Calculated properties

At the LAK on r2SCAN geometries level, an O atom (neighbours Ga at 1.89 Å (which has 4 O), In at 2.14 Å (5 O), In at 2.26 Å (5 O), Zn at 2.28 Å (4 O); 2.5 Å from the defect) at an O vacancy holding one H (charge +1; as H on metal; the missing O was bonded to 2 In, 1 Ga and 1 Zn; nearest metals In at 2.1 Å, Zn at 2.2 Å, In at 2.2 Å, Ga at 2.4 Å and In at 3.6 Å) in amorphous multicomponent oxide with In, Ga and Zn cations in a mole ratio of 10:1:1 (remark: such values missed their lab check; a learned potential made the glass) shows a C_Q (e²qQ/h) of ¹⁷O of -2.99 MHz and an EFG tensor asymmetry of 0.46.